Simulation summary

At the r2SCAN level, a (010)-oriented surface of beryllium boride (BeB2) (#63) shows a surface energy σ of 1.3 J/m2.

According to r2SCAN, a (100)-oriented surface of thorium hafnium nitride (ThHf5N8) (#212) (remark: may be polar) has a surface energy σ of 1.9 J/m2.

According to r2SCAN+rVV10, the (111) surface of TiRuTe (F-43m) (remark: may be polar) has a surface energy σ of 1.9 J/m2.

At the r2SCAN+rVV10 level, a (11-1)-oriented surface of In7SnCAs7S32 (#1) shows a surface energy σ of 0.4 J/m2.

According to r2SCAN, a (101)-oriented surface of yttrium nickel rhodium antimonide (Y3Ni2RhSb3) (#62) (ISPIN = 1) has a surface energy σ of 1.1 J/m2.

According to r2SCAN, the (210) surface of Al2SiO4F2 (Pnma) has a surface energy σ of 1.3 J/m2.

At the r2SCAN+rVV10 level, a (103)-oriented surface of lithium bismuth sulfide (Li7BiS2) (#139) (same orientation, cut at a different position) (remark: may be polar) shows a surface energy σ of 0.5 J/m2.

At the PBEsol level, a (010)-oriented surface of cesium yttrium germanide (CsY4Ge5) (#63) shows a surface energy σ of 0.0 J/m2.